Computed values

hexagonal TiMgS2 (10-14) surface [P6_3/mmc]
functional: r2SCAN
ionization potential: 3.36 eV

cubic AlRuLi2 (110) surface [F-43m]
functional: r2SCAN
work function: 3.79 eV

LuIn3O6 [P-3]
functional: r2SCAN
volume: 13.0 Å³ per atom

tetragonal In3AgAs2S2 [P-4m2]
functional: HSE06+D3
volume: 25.5 Å³ per atom

AgAl3P2Te2 [P-4m2]
functional: r²SCAN+rVV10
shear modulus: 26 GPa
Young's modulus: 69 GPa

tetragonal RhNiEr2Sb2 [P-4m2]
functional: r²SCAN+rVV10
volume: 21.4 Å³ per atom

orthorhombic Al7LiAs6S2 [Pbam], point defect Ge_As
functional: the study of a defect (r²SCAN+rVV10, against HSE06's band edges, with one trapped carrier's self-interaction removed)
defect's formation energy in mid-gap, under the growth that favours it: 0.29 eV

CuGe2P3 [Cc]
functional: r2SCAN
density: 4.37 g/cm³
energy above competing phases: -37 meV/atom
cohesive energy: 3.78 eV/atom
expt.: CuGe2P3 (phase not stated): density = 4.318 g/cm³

rhombohedral Be4ZnTe5 [R3m]
functional: r2SCAN
formation energy: -0.47 eV per atom

monoclinic IrLiSi2O6 (021) surface [C2/c]
functional: r2SCAN
ionization potential: 5.46 eV

hexagonal Ta2Hf3Si3 [P6_3/mcm]
functional: r2SCAN
density: 11.77 g/cm³
energy above competing phases: 24 meV/atom
cohesive energy: 6.91 eV/atom
states at Fermi level: 0.51 per eV per atom

rhombohedral Ca3NaSbO6 [R-3c]
functional: r2SCAN
formation energy: -2.61 eV per atom

pyrochlore Ru2Ca2O7
functional: HSE06
calculated least direct gap: 0.85 eV

monoclinic Ti19N21 [Cm]
functional: r2SCAN
shear modulus: 174 GPa
Young's modulus: 429 GPa

La2CeNiO6 [P4/mmm]
functional: r²SCAN+U
density: 6.71 g/cm³
energy above competing phases: 78 meV/atom

tetragonal AlNi2Hf2Sb [I-42d]
functional: r2SCAN
formation energy: -0.70 eV per atom

monoclinic WCu16Gd7O32 [C2]
functional: r²SCAN+U
formation energy: -1.83 eV per atom

MnFe2Sn3 [Cmmm], (010) surface
functional: r2SCAN
work function: 4.36 eV

sodalite-type SrB3C3
functional: r2SCAN
bulk modulus: 231 GPa

BaTa2O6 [P-31m], interstitial H
functional: the study of a defect (r²SCAN, against HSE06's band edges)
defect's formation energy in mid-gap, under the growth that favours it: 0.63 eV

orthorhombic Zr4Ge3Si4P [Amm2]
functional: r2SCAN
volume: 17.3 Å³ per atom

tetragonal Pd2SrAs2 [I4/mmm]
functional: PBEsol
formation energy: -0.80 eV per atom

orthorhombic Cu3AsS4 [Pmn2_1]
functional: the study of doping limits (r²SCAN, against HSE06's band edges)
n-type doping limit below the conduction-band bottom: 0.36 eV
p-type doping limit above the valence-band top: -1.12 eV

hexagonal Rh6LaGeAs3 [P-6m2]
functional: r2SCAN
shear modulus: 65 GPa
Young's modulus: 176 GPa